Hf₂GeSiO₈ [I4̄], neutral V_{O} (next to 1 Ge), 24-atom cell, from the pure elements
functional: DFT-PBEsol
remark: doubtful
E_form: 4.07 eV

HfZr₂Ni₃Sn₃ [Imm2]
functional: DFT-PBE
ΔEf: -0.67 eV per atom

NbW₂MoS₈ [P6̄m2], neutral V_{S} (site 3 of 4), 36-atom cell
functional: GFN1-xTB (tight binding)
remark: doubtful: it relaxed to a cell whose proportions differ from the given one's by over 8%
density of states within about 0.4 eV of the Fermi energy: 0.256 states/eV per atom

Cd₁₂S₁₀TeSe [P1]
functional: DFT (r2SCAN)
harmonic average of the effective mass of holes over crystal directions: 0.416 mₑ
excess enthalpy over a mechanical mixture of Cm Cd₆S₅Se and Cm Cd₆S₅Te: 0.001 meV atom⁻¹

Mg₂GeSiN₄ [P2₁], C_{N} (site 4 of 4), 1 in 16
functional: HSE06@PBE
calculated largest energy gap near the Fermi level: 2.453 eV
calculated HOMO-LUMO gap: 1.934 eV
net spin magnetization integrated over the cell: 1 μB
largest on-site spin moment: 0.220 μB

ZrTiO4 [C2/m], (110) surface, 11.0 Å film
functional: DFT-PBEsol
conduction band minimum below the vacuum level: 3.82 eV

GaAl₃N₂P₂ [Pm], neutral V_{Al} (site 3 of 3), 32-atom cell
functional: DFT-PBE
maximum host-atom displacement: 0.451 angstrom

ZnSn₃O₄ [I4mm], sheet, 2 layers
functional: PBE+D3(BJ)+U
harmonic average of the effective mass of holes over crystal directions: 1.094 mₑ